First-principles data

1. AsHf in Cmcm: DFT (PBEsol) atomic volume 18.8 Å³/atom
2. Ta2W5MoN8 in P1: r2SCAN+SOC electronic density of states near the Fermi level (within about 0.4 eV) 0.438 states/eV per atom
3. CSi4(110) slab in I41/amd, 9.9 Å film: BEEF-vdW electronic density of states near the Fermi level (within about 0.2 eV) 0.215 states/eV per atom
4. Co12CuPd3 in P-6m2: EAM (force field) single-crystal elastic constant C44 50.88 GPa, maximum phonon frequency at Γ (simulation cell) 302.7 cm-1, mixing enthalpy with respect to P-6m2 Co3Cu and P-6m2 Co3Pd -2.856 meV/atom, Hill-averaged Poisson ratio 0.353, aggregate compressional wave velocity V_P 5.085 km/s, transverse acoustic velocity v_T in polycrystalline form 2.423 km/s
5. Fe3Ni in R-3m: HISS electronic density of states near the Fermi level (within about 0.2 eV) 0.245 states/eV per atom, spin polarization near the Fermi level -14.65 %, maximum local spin moment 3.067 μ_B
6. HfNTi(11-20) slab in P3m1, 6.2 Å film: r2SCAN+SOC electronic density of states near the Fermi level (within about 0.2 eV) 0.708 states/eV per atom
7. As3Cs2 in Fmmm: AM05 formation energy per atom -0.43 eV atom⁻¹
8. Dy2Pd2Cd in P4/mbm: DFT (r2SCAN) (remark: doubtful: the cell isn't fully relaxed) atomic volume 22.3 Å³/atom
9. Fe3Ge2Mn3 in P-6m2, point defect Al_Ge (site 1 of 2), 1 in 6: HISS (remark: doubtful: the cells may be in different spin or electronic states, so their differences needn't come from the stated change) electronic density of states near the Fermi level (within about 0.4 eV) 0.242 states/eV per atom, spin polarization near the Fermi level -1.27 %, M_tot per cell 59.41 μ_B, maximum local spin moment 4.041 μ_B
10. Hg2Se2Te3Zn3 in Imm2: DFT (r2SCAN) crystallographic density D_x 6.604 g/cm3, mean NN distance 2.580 Å, lattice parameter a 4.310 Å, b-axis lattice constant 21.76 Å, c 6.102 Å, average distance between Zn and its 4 nearest neighbours 2.574 Å
11. O8P2W in P-3m1, atomically thin sheet, 1 layer: rVV10 electron affinity (EA) 8.00 eV
12. Al4TaTi3 in C2/m, point defect Zn_Al (site 1 of 2), 1 in 16: TM substitution energy E_sub 0.46 eV
13. AuBa2Sn3 in Fmmm, point defect Pd_Au, 1 in 4: N12 electronic density of states near the Fermi level (within about 0.4 eV) 0.471 states/eV per atom
14. F3Ir2O2(001) slab in C2/c, 13.6 Å film: DFT (r2SCAN) surface energy per unit area 1.64 J m-2
15. ordered MnAs0.5Sb0.5(11-20) slab in P-6m2, 3.7 Å film: hybrid DFT (HSE06) (remark: doubtful) spin polarization near the Fermi level 100 %
16. GaMgNiRu(110) slab in F-43m, 4.2 Å film: DFT (PBEsol) work function Φ 3.85 eV
17. Al8Au4CaSi in P4mm, point defect Au_Al^{0} (site 1 of 4), 28-atom cell, from the pure elements: hybrid DFT (HSE06) (remark: doubtful: it includes the strain energy of another functional's geometry) formation energy E_f -0.05 eV
18. LaMgNi2P2 in P-3m1, point defect Zn_Mg, 1 in 4: DFT (PBEsol) substitution energy E_sub 0.65 eV
19. CuNb2O6(100) slab in P-1, 7.3 Å film: DFT (PBEsol) (remark: not the ground state) maximum local spin moment 0.591 μ_B
20. Br2CN2Pb2 in C2/m: DFT (r2SCAN) average electron effective mass 0.56 m₀
21. Zr2WCr2Mo in C2/m: DFT-LDA (remark: doubtful: it includes the strain energy of another functional's geometry) mixing enthalpy with respect to R-3m Zr2WMo3 and R-3m Zr2WCr3 10.85 meV/atom
22. MnO4Ti in Cccm, point defect V_Mn^{0}, 36-atom cell: DFT (r2SCAN) M_tot per cell 11 μ_B, maximum local spin moment 2.564 μ_B
23. Hg3MgS3Se(11-20) slab in R3m, 10.4 Å film: hybrid DFT (HSE06) electron affinity (EA) 4.47 eV
24. F6Li2Te in P-31m: TASK m_h* (harmonic average over directions) 1.617 m₀